First-principles data

Task: estimate the r2SCAN on rescaled PBEsol geometries result for a freestanding [100]-oriented nanowire, 1.74 nm in diameter, of CoAl (space group Pm-3m, cubic) (60 atoms per unit cell, composition Al30Co30).
Answer: Σμ_i over all atoms in the 60-atom cell 0.03 Bohr magnetons